First-principles data

crystal  space group  case  theory  remark  result
scandium silver antimonide (ScAg₂Sb)  P4/mmm  substitutional Ta on the Sc site, site fraction 1/8  r2SCAN-L  -  density of states within about 0.4 eV of the Fermi level 0.345 states/eV per atom
intermetallic AgZnIn  P3m1  -  LDA  doubtful  density of states within about 0.4 eV of the Fermi level 0.331 states/eV per atom
tungsten aluminum oxide (WAlO₄)  Cmmm  substitutional K on the W site, site fraction 1/4  HSE06  -  density of states within about 0.4 eV of the Fermi level 0.044 states/eV per atom
intermetallic SrPd₁₂  Immm  -  r²SCAN  -  density of states within about 0.4 eV of the Fermi level 1.309 states/eV per atom
intermetallic BaMg₅Al₂  Immm  -  PBEsol  -  density of states within about 0.4 eV of the Fermi level 0.438 states/eV per atom
intermetallic Y₈Sn₅Bi  I4̄  neutral H interstitial, 28-atom simulation cell  BLYP  -  density of states within about 0.4 eV of the Fermi level 0.604 states/eV per atom
intermetallic RuRh₂Co₂Al₅  Cm  -  r²SCAN  -  density of states within about 0.4 eV of the Fermi level 0.206 states/eV per atom
Ge2Si3C5  P1  -  PBEsol  -  density of states within about 0.4 eV of the Fermi level 0.143 states/eV per atom
tungsten molybdenum nitride (W₂MoN₃)  P6̄m2  -  rVV10  -  density of states within about 0.4 eV of the Fermi level 0.531 states/eV per atom
Hf4ZrS9Te  P3m1  -  optB88-vdW  -  density of states within about 0.4 eV of the Fermi level 0.206 states/eV per atom
NiAs-type AlAs  P6₃/mmc  substitutional Ge on the Al site, site fraction 1/24  r2SCAN-L  -  density of states within about 0.4 eV of the Fermi level 0.233 states/eV per atom
AsCu₃Se₄  P4̄3m  substitutional P on the Se site, site fraction 1/16  r²SCAN  -  density of states within about 0.4 eV of the Fermi level 0.450 states/eV per atom
CCuNb₂ MAX phase  -  neutral Nb vacancy, 32-atom simulation cell  r2SCAN+D3(BJ)-ATM  -  density of states within about 0.4 eV of the Fermi level 0.607 states/eV per atom
intermetallic NbMnPt₁₄  P4/mmm  -  r²SCAN  -  density of states within about 0.4 eV of the Fermi level 0.972 states/eV per atom; spin polarisation near the Fermi level 5.89 %; largest spin moment on one atom 4.153 μB
intermetallic PtPd₄Cu₃  Pmma  neutral Cu vacancy (site 1 of 3), 32-atom simulation cell  PBEsol  -  density of states within about 0.4 eV of the Fermi level 1.000 states/eV per atom
calcium chromium boride (CaCr₂B₆)  Immm  neutral Cr vacancy, 27-atom simulation cell  PBEsol  -  density of states within about 0.4 eV of the Fermi level 0.344 states/eV per atom
intermetallic Ir₅Sn₇  I4mm  substitutional Co on the Ir site (9-fold site), site fraction 1/15  r²SCAN  -  density of states within about 0.4 eV of the Fermi level 0.357 states/eV per atom
titanium carbide (Ti₂C)  I4₁/amd  substitutional vanadium on the Ti site, site fraction 1/16  vdW-DF-cx  -  density of states within about 0.4 eV of the Fermi level 0.574 states/eV per atom
gold copper germanide (Au₁₄CuGe)  Amm2  neutral Au vacancy (site 3 of 7), 32-atom simulation cell  MS-B86bl  -  density of states within about 0.4 eV of the Fermi level 0.315 states/eV per atom
intermetallic Zr₄PtAg  P4/mmm  substitutional Al on the Pt site, site fraction 1/4  r²SCAN  -  density of states within about 0.4 eV of the Fermi level 0.641 states/eV per atom
CrB-type AlZr  -  -  HSE06  -  density of states within about 0.4 eV of the Fermi level 0.531 states/eV per atom
intermetallic TaNbMoAl₉  Fmm2  substitutional Sn on the Al site (next to 8 Al, 2 Mo and 2 Nb), site fraction 1/27  r2SCAN+SOC  -  density of states within about 0.4 eV of the Fermi level 0.346 states/eV per atom
HfW2TiSi4  Pm  Ta substituting for Ti, 1 in 4  HSE06  -  density of states within about 0.4 eV of the Fermi level 0.223 states/eV per atom
strontium zinc aluminum germanide (Sr₂Zn₄AlGe₃)  P4̄m2  neutral Zn vacancy (site 3 of 3), 30-atom simulation cell  r2SCAN+D3(BJ)  doubtful  density of states within about 0.4 eV of the Fermi level 0.249 states/eV per atom